Simulation summary

crystal & space group & system & method & ruthenium isomer shift referenced to metallic ruthenium [mm/s] & signed quadrupole coupling constant (QCC) of Ru [mm/s] & principal component of the electric field gradient at the ruthenium site [×10²¹ V/m²] & asymmetry parameter of the electric field gradient at Ru \\
\hline
Y2RuZn4 & P4/nmm & 99Ru Mössbauer spectrum & r2SCAN & -0.44 & 1.11 & 14.4 & 0.00 \\
Sc2RuSn2 & C2/m & 99Ru Mössbauer spectrum & r2SCAN & -0.28 & 0.50 & 6.46 & 0.00 \\